When P21/c Hf$_{0.5}$Zr$_{0.5}$O$_2$ with 6.25% of the cations replaced by Al, charge-balanced by O vacancies at 1.56% site concentration (epitaxially strained to the (111) plane of the polar phase at +1% biaxial strain, in its own lowest-energy orientation, single Hf$_{15}$Zr$_{15}$Al$_2$O$_{63}$ SQS) is calculated with PBEsol (remark: not checked against measurements; the monoclinic phase is strongly distorted), the computed band gap (counting any defect levels) is 3.90 eV.